Simulation summary

O6PbSrZr2 (Pmm2) was studied in PBE, where its unit cell dimension a equals 4.158 Å, its b lattice parameter equals 8.349 Å, its c lattice constant equals 4.272 Å, its volumetric mass density equals 6.420 g/cc and its average nearest-neighbor distance equals 2.162 Å.